Simulation summary

With r2SCAN+U, we obtain for F5Fe3O (space group Pmn2_1, no. 31) an energy above the hull (EAH) of 23 meV atom⁻¹ and a ρ of 4.36 g/cm^3.

With r²SCAN, we obtain for AgInLi2 (space group F-43m, no. 216) a stiffness matrix element C11 of 59.1 GPa, a stiffness matrix element C12 of 43.4 GPa and a stiffness matrix element C44 of 39.3 GPa.

Calculations on Sr2Ta5O9 (space group P4/mmm) with r²SCAN yield a stiffness matrix element C11 of 469 GPa, a stiffness matrix element C12 of 98.6 GPa, a stiffness matrix element C13 of 105 GPa, a stiffness matrix element C33 of 368 GPa, a stiffness matrix element C44 of 89.7 GPa and a stiffness matrix element C66 of 114 GPa.

Calculations on Ac2NiO4 (space group I4/mmm, no. 139) with r2SCAN+U shifted to the HSE06 gap yield a long-wavelength refractive index of 2.10, a high-frequency dielectric constant of 4.42, a refractive index at a wavelength of 589 nm of 2.15, a double refraction at long wavelengths of 0.034, a Δn(589 nm) of 0.036 and a V-number of 34.

With r²SCAN, we obtain for Co4Ir3 (space group I4/mmm, no. 139) an electronic density of states at the Fermi level N(E_F) of 0.97 per eV per atom.

With r²SCAN, we obtain for Ir2Mg2RhSnY3 (space group Amm2, no. 38) a bare Drude plasma energy of 3.01 eV, a minimum unscreened ħω_p over polarizations of 2.16 eV, a lowest plasmon energy ħω_pl of 14.43 eV, a Q_LSP (−ε′/ε″) at 633 nm of 0.04, a total solar absorptance of an opaque surface of 42 % and a light transmittance τ_v of a 10 nm layer of 25 %.

Calculations on Au5In2Ga (space group P1) with r²SCAN yield a density of states at the Fermi energy including spin-orbit interaction of 0.33 per eV per atom.

Calculations on Sn-119 Moessbauer spectrometry of MgPd3Sn2 (space group C2/m, no. 12) with r²SCAN yield a mean IS (vs. CaSnO3 or SnO2) of 1.82 mm/s.